1. Al_Si at the a-Ti0.33(Si,Ge)0.67/Si0.5Ge0.5 contact (sample 2, plane 1, site 2, neighbors: 1 Ti, 2 Ge, 2 Si): HSE06 + spin-orbit coupling E_seg relative to the bulk -0.537 eV, electron Schottky barrier shift ΔφBn 0.113 eV
2. As-on-Ge defect in atomic layer 5 (site 3, next to 3 Ge and 1 Si atoms) of the Si0.5Ge0.5/amorphous Ti0.50(Si,Ge)0.50 junction, sample 9: HSE06 (our DFT code, unrelaxed) E_seg relative to the bulk -0.173 eV, electron Schottky barrier shift ΔφBn -0.940 eV
3. P-on-Ge defect in atomic layer 4 (site 4, next to 1 Ge and 3 Si atoms) of the Si0.5Ge0.5/amorphous Ti0.33(Si,Ge)0.67 junction, sample 2: r2SCAN (VASP, relaxed) E_seg relative to the bulk -0.47 eV, electron Schottky barrier shift ΔφBn -0.941 eV, V_doped − V_undoped -1.68 Å^3
4. S-on-Ge defect in atomic layer 4 (site 4, next to 3 Ge and 1 Si atoms) of the Si0.5Ge0.5/amorphous Ti0.50(Si,Ge)0.50 junction, sample 2: HSE06 + spin-orbit coupling E_seg relative to the bulk -0.762 eV, electron Schottky barrier shift ΔφBn -0.387 eV
5. substitutional Se on Si site 9 (5 Ti and 1 Si neighbors) in the film of the amorphous Ti0.50Si0.50/Si contact (sample 10): r2SCAN (VASP, relaxed) E_seg relative to the bulk -1.65 eV, electron Schottky barrier shift ΔφBn -0.0263 eV, V_doped − V_undoped 1.62 Å^3
6. Sb-on-Ge defect in atomic layer 4 (site 3, next to 1 Ge and 3 Si atoms) of the Si0.5Ge0.5/amorphous Ti0.50(Si,Ge)0.50 junction, sample 4: r2SCAN (VASP, relaxed, force limit: 0.01, spin orbit: False) E_seg relative to the bulk -0.408 eV, electron Schottky barrier shift ΔφBn -0.475 eV, V_doped − V_undoped 10.5 Å^3
7. phosphorus impurity occupying silicon site 2 in plane 3, surrounded by 4 Si, at an amorphous Ti0.50Si0.50 contact on silicon (sample 10): r2SCAN (VASP, relaxed) E_seg relative to the bulk -0.286 eV, electron Schottky barrier shift ΔφBn -0.355 eV, V_doped − V_undoped 0.0554 Å^3
8. Si-site S at the junction of amorphous Ti0.50Si0.50 with Si (sample no. 11, layer 2, site no. 1, local environment: 1 Ti, 4 Si): r2SCAN (VASP, relaxed) E_seg relative to the bulk -1.36 eV, electron Schottky barrier shift ΔφBn -0.102 eV, V_doped − V_undoped 6.16 Å^3
9. B-on-Ge defect in atomic layer 5 (site 3, next to 1 Ge and 3 Si atoms) of the Si0.5Ge0.5/amorphous Ti0.33(Si,Ge)0.67 junction, sample 4: r2SCAN (VASP, relaxed) E_seg relative to the bulk -0.217 eV, electron Schottky barrier shift ΔφBn 0.970 eV, V_doped − V_undoped -12.8 Å^3
10. boron impurity occupying germanium site 2 in plane 2, surrounded by 4 Ge, at an amorphous Ti0.50Ge0.50 contact on germanium (sample 1): HSE06 + spin-orbit coupling E_seg relative to the bulk -0.0176 eV, electron Schottky barrier shift ΔφBn 0.206 eV
11. substitutional Sn on Si site 9 (7 Ti and 2 Si neighbors) in the film of the amorphous Ti0.62Si0.38/Si contact (sample 4): PET-MAD (a learned potential, unrelaxed) E_seg relative to the bulk 0.056 eV
12. Si-site As at the junction of amorphous Ti0.50Si0.50 with Si (sample no. 11, layer 1, site no. 1, local environment: 3 Ti, 3 Si): r2SCAN (VASP, relaxed) E_seg relative to the bulk -0.848 eV, electron Schottky barrier shift ΔφBn -0.00764 eV, V_doped − V_undoped 0.168 Å^3
13. boron impurity occupying silicon site 1 in plane 4, surrounded by 4 Si, at an amorphous Ti0.50Si0.50 contact on silicon (sample 1): HSE06 + spin-orbit coupling E_seg relative to the bulk -1.09 eV, electron Schottky barrier shift ΔφBn 0.622 eV
14. S for Ge in plane 2 (site 4, with 1 Ti and 4 Ge as neighbours) at a contact of amorphous Ti0.50Ge0.50 on Ge, sample 2: r2SCAN (VASP, relaxed) E_seg relative to the bulk -1.56 eV, electron Schottky barrier shift ΔφBn -0.298 eV, V_doped − V_undoped -1.70 Å^3
15. phosphorus impurity occupying germanium site 1 in plane 2, surrounded by 4 Ge, at an amorphous Ti0.50Ge0.50 contact on germanium (sample 1): r2SCAN (VASP, relaxed) E_seg relative to the bulk -0.41 eV, electron Schottky barrier shift ΔφBn -0.282 eV, V_doped − V_undoped -1.58 Å^3
16. aluminum impurity occupying silicon site 1 in plane 3, surrounded by 4 Si, at an amorphous Mo0.33Si0.67 contact on silicon (sample 1): PET-MAD (a learned potential, unrelaxed) E_seg relative to the bulk 0.139 eV